Computed values

| compound | symmetry | case | method | remark | result |
|---|---|---|---|---|---|
| IrSnTe4 | C2 | - | PET-MAD-S 1.6 (machine-learned potential) | - | Voigt–Reuss–Hill shear modulus 16.05 GPa; polycrystalline Young's modulus (Hill) 42.17 GPa; frequency of the highest optical mode at Γ in the computed cell 156.5 cm-1; ΔE vs. C2/m order 8.789 meV per atom; Voigt-Reuss-Hill Poisson ratio ν_VRH 0.314; polycrystalline longitudinal sound velocity 2.707 km s⁻¹ |
| SiSb4Te7 | P-3m1 | - | GW (G₀W₀@HSE06) | doubtful | calculated bandgap 0.50 eV |
| Ba2IrNiZn6 | R-3m | - | PBEsol+DMFT | - | calculated bandgap 0.00 eV |
| Cs2SiH6 | Fm-3m | -2% uniaxial deformation along [001] | LDA | - | harmonic mean of the directional hole effective masses 1.460 mₑ; ΔE vs. the undeformed cell 0.528 meV per atom; σ_uniaxial (tensile > 0) -0.485 GPa |
| C8H8BrNO2 | P21 | under +2.25% shear between [100] and [010] | rVV10 | doubtful: the cell isn't fully relaxed | effective mass of electrons 4.30 mₑ |
| ZrSiSe4 | I41/amd | - | r2SCAN | - | enthalpy of formation -0.89 eV/atom |
| NbOBrI2 | C2/m | - | rev-vdW-DF2 | - | cell volume per atom 29.1 Å³/atom |
| AgCa2GaTe4 | I-42m | - | r2SCAN | - | harmonic mean of the directional hole effective masses 2.326 mₑ |